Crystal, Theory, Remark, Energy relative to the I4̄3d phase [meV/atom]
gamma-Si₃N₄, r2SCAN meta-GGA, doubtful: it includes the strain energy of another functional's geometry, 71.83